Calculated properties

crystal	case	method	remark	result
Si(110), with one H on each top Si atom	reaction Si-H* + HfCl4 → Si-HfCl3* + HCl (ligand exchange on a hydrogen-ended surface), 1.25 nm² cell	rev-vdW-DF2//r2SCAN+rVV10	not checked against measurements	adsorption energy before reaction (negative if bound) -0.35 eV; reaction energy (from the separated reactants to the separated products) 1.54 eV; reaction energy (from the separated reactants to the adsorbed products, before desorption) 1.35 eV; desorption energy of the gaseous product 0.19 eV
hydroxylated α-cristobalite SiO2(101) with 4.9 single silanols per nm²	reaction O-H* + HfCp(NMe2)3 → O-Hf(NMe2)3* + CpH (first ligand exchange), 1.63 nm² cell	RPBE//r2SCAN+rVV10	not checked against measurements	adsorption energy before reaction (negative if bound) 0.39 eV; reaction energy (from the separated reactants to the separated products, at the best site found) -0.33 eV